crystal & symmetry & case & method & remark & total net spin on fluorine atoms [electrons] & total net spin on oxygen atoms [electrons] & total net spin on silicon atoms [electrons] \\
\hline
alpha-quartz SiO2 & P3221 & F on O's site next to F on O's site, charge -1, spin 1/2, about C1 symmetry & DFT-HSE06 & this charge is never the stable one & 0.03 & 0.27 & 0.69 \\